Calculated properties

At the DD-PBE0 on HSE06 geometries level, vanadium substituting for Sn in rutile SnO$_2$ (space group No. 136) (charge 0, spin 1/2, about D2h symmetry, nucleus: Sn with 6 O at 2.05 to 2.08 Å, 3.17 Å from the atom with the most spin, mean of 2 alike) (remark: the isotropic part lacks core polarization) shows an isotropic ¹¹⁹Sn hyperfine coupling constant A$_{iso}$ of -442 MHz and a ¹¹⁹Sn dipolar hyperfine coupling T (A∥ = a$_{iso}$ + 2T) of -7.60 MHz.